DFT results

| Crystal | Space group | Case | Theory | Lattice constant a [Å] | Lattice constant b [Å] | Lattice constant c [Å] | Mean distance from the doped site to its 4 nearest neighbours [Å] | Change in volume per atom [%] |
|---|---|---|---|---|---|---|---|---|
| LaYb3S6 | No. 11 | Cl-on-S substitution (site 1 of 6), 1 in 24 | r²SCAN | 11.00 | 3.991 | 11.32 | 2.846 | 0.418 |